Simulation summary

| Crystal | Symmetry | System | Functional | Remark | Result |
|---|---|---|---|---|---|
| Rh3W | I4/mmm | - | PET-MAD-S 1.6 (machine-learned potential) | without LO-TO splitting | highest phonon wavenumber at q = 0 (without LO–TO splitting) 221 cm⁻¹ |
| Co3GeSi2Ti3 | P-6 | - | LDA | - | calculated electronic band gap 0.00 eV |
| Al3CoRh2 | Cmmm | - | PBEsol | - | atomic volume 12.7 Å^3/atom |
| Cl3CoTl | P63/mmc | up-down-up-down spin configuration | PBEsol | - | maximum local spin moment 2.243 Bohr magnetons; relative energy vs. the run started with all spins parallel 119.2 meV per Co atom; electronic DOS in a window of about ±0.4 eV centered on the Fermi energy 0.862 states/eV per atom |
| IrSbTa5V | Pmm2 | - | r2SCAN | - | polycrystalline shear modulus in the Voigt-Reuss-Hill approximation 95.85 GPa; VRH-averaged elastic modulus E 251.0 GPa; polycrystalline Poisson's ratio ν (Hill average) 0.309; longitudinal wave velocity of the polycrystalline aggregate 4.757 km s⁻¹; transverse elastic wave velocity in the polycrystal 2.500 km s⁻¹; θ_D from elastic constants 322.5 K |
| AlInO3 | R3c | - | AM05 | - | calculated electronic band gap 2.42 eV |
| Al3Cu3Ni | R3m | - | PET-OMat-S (machine-learned potential) | - | lowest Γ-point phonon frequency excluding acoustic modes (imaginary reported as negative) 56.06 cm⁻¹ |
| AgPt4Zn3 | I4/mmm | - | SCAN | doubtful: it includes the strain energy of another functional's geometry | ΔE_f -0.45 eV/atom |
| BaLaO6SrTa | Cm | uniaxially strained by +1.5% along [001] | HSE06 | - | conduction-band effective mass 0.81 m_e |
| SiP2O7 | P63/m | -2% biaxial strain in the (0001) plane | PBEsol | - | perpendicular strain ε_⊥ along the (0001) normal 0.587 % |
| CoRu2Sc | P4/mmm | - | vdW-DF2 | - | magnetization M 0.26 μB per atom |
| AgCu3 | C2/m | (001) biaxial strain, ε = -1.2% | EAM (force field) | - | atomic volume 13.3 Å^3/atom |